Computed values

| crystal | case | theory | remark | median percolation barrier for permeation through 5 glass cells, each measured from the free gas [eV] | median Ea for diffusion (highest transition state on the easiest route through the glass vs. the most stable site, n = 5 cells) [eV] |
|---|---|---|---|---|---|
| phosphosilicate glass (P/Si molar ratio 0.125, simulated as Si32P4O74) | one NH3 molecule | rev-vdW-DF2 on r2SCAN+rVV10 geometries | not checked against measurements; the glass is a bond-switching model; in some cells a lower path may be missing | 0.29 | 1.05 |